Computed values

Crystal & Space group & Case & Theory & Surface energy γ [J/m2] \\
\hline
Hf5In & P4/mmm, #123 & (110) face, 6.6 Å thin film & r2SCAN & 1.70 \\